DFT results

Crystal, Symmetry, Functional, Remark, Density of states within about 0.2 eV of the Fermi level [states/eV per atom]
TiIr6Rh, "Fm-3m, no. 225", HSE, doubtful, 0.763